According to r2SCAN+rVV10, an O atom (bonded to H and C, and to Zn of the surface; donating an H bond to O) of intact adsorbed EtOH on bare wurtzite ZnO(10$\bar{1}$0) surface (coverage 0.75 per nm²) has a d(O–H) of 1.02 Å, a d(O–C) of 1.44 Å, a r(O_ads–Zn_surf) of 2.02 Å, a H···acceptor distance of the hydrogen bond donated to O of 1.54 Å and a height above the topmost non-hydrogen atom of the adsorbate-free surface of 1.6 Å.
At the r2SCAN+rVV10 level, an O atom (bonded to H and C, and to Ti of the surface; donating an H bond to F) of intact adsorbed MeOH on F-terminated rutile TiO$_{2}$(110) (terminal F: 5.2 nm⁻², bridging F: 5.2 nm⁻²) (coverage 0.87 per nm²) (remark: one of several forms of this termination; the surface is metastable, as it has a lower form) shows a d(O–H) of 0.98 Å, a d(O–C) of 1.44 Å, a r(O_ads–Ti_surf) of 2.18 Å, a H···acceptor distance of the hydrogen bond donated to F of 1.71 Å and a height above the topmost non-hydrogen atom of the adsorbate-free surface of 0.5 Å.